* SbAuF6 (Fm-3m): GGA-PBEsol (remark: doubtful: the gap is so narrow that the bands may be crossed or inverted) calculated energy gap 0.1 eV
* MgHg5Se6 (R3): HSE calculated energy gap 0.4 eV
* NiAgCu2 (P2/m), +1% biaxial strain in the (100) plane: r²SCAN calculated energy gap 0.0 eV
* Na3SeO4F (I4/mcm): LAK calculated energy gap 4.5 eV
* MnCrP2 (P6_3/mmc), in the MnWP2 lattice: PBEsol+DMFT calculated energy gap 0.0 eV
* tetragonal CaTiO3 (I4/mcm), -1.5% uniaxial strain along [001]: SCAN0 calculated energy gap 4.9 eV; vs experiment: unstrained CaTiO3 (Pnma): band gap = 3.49 eV
* Hf5Bi4 (I4/m), biaxially strained by -1.6% in the (001) plane: HSE calculated energy gap 0.0 eV
* HfCuGa2 (Cmcm): DFT-LDA calculated energy gap 0.0 eV